First-principles data

When brookite TiO2 with 2 Mg for Ti and 2 O vacancies in 8 formula units (most stable of the configurations tested, unstressed P-1 structure) is calculated with HSE06 on r²SCAN+rVV10 geometries (remark: not checked against measurements; the brookite cell is partly reconstructed; the brookite cell's phonons weren't tested), the computed band gap is 4.55 eV.
When a Si atom (bonded to 1 P at 2.29 Å and 3 Si at 2.34 to 2.41 Å; bonded to the added P; 1.9 Å into the Si from the interface) at a Si dangling bond (backed by three Si, a model of the Pb1 centre) with P in place of the Si (charge 0; 0.6 Å into the Si from the interface) in a stack of (001)Si/SiO2 structure is calculated with PBEsol ΔSCF on HSE06 geometries (remark: atoms' shifts narrowly missed their lab check; one small model of the interface; the frozen core made Si's shifts 12% too large in test molecules), the Si 2p binding energy shift with respect to the same atom without the defect is 0.33 eV, the Si 2p binding-energy shift excluding final-state screening, vs. the same atom with no defect is 0.35 eV and the Si 2p chemical shift due to final-state effects, relative to the same atom in the defect-free system is -0.02 eV.
We ran r²SCAN with half a core hole on an O atom (neighbours Ga at 1.87 Å (which has 4 O), Zn at 2.08 Å (4 O), In at 2.18 Å (6 O), In at 2.40 Å (6 O); 2.6 Å from the defect) at an O vacancy (charge +2; the missing O was bonded to 1 In and 2 Ga; nearest metals In at 2.4 Å, Ga at 2.4 Å, Zn at 2.7 Å, Zn at 2.8 Å and Zn at 3.0 Å) in amorphous indium gallium zinc oxide with an atomic ratio of In:Ga:Zn = 1:2:1 (spectrum broadened by 1 eV, photon energies calibrated using the experimental ZnO peak) (remark: such values missed their lab check; a learned potential made the glass) and found that its photon energy at which the O K-edge absorption cross section first reaches 0.25 Mb is 532.15 eV, its intensity-weighted mean energy of the O K-edge absorption (528–548 eV) is 538.45 eV, its O K-edge XAS peak position (1st of 3 peaks) is 534.4 eV, its position of the 2nd of 3 oxygen K-edge absorption peaks is 537.7 eV and its position of the 3rd of 3 oxygen K-edge X-ray absorption peaks is 539.6 eV.
When the band of the O-H stretch of hydrogen-bonded OH bonded to Si (the higher in wavenumber of 2 such; one mode per cell) at the reacting site after the step O-MoCl4* + H2O → O-MoCl3(OH)* + HCl (earlier: MoCl5 binds at O-H and loses Cl as HCl) on α-cristobalite SiO2(101) with a single-silanol density of 4.9 nm⁻² (simulation cell of 1.6 nm²) is calculated with DFT (PBEsol) (remark: such values missed their lab check in r2SCAN+rVV10; the product may have lower forms), the harmonic vibrational frequency is 3387 cm⁻¹.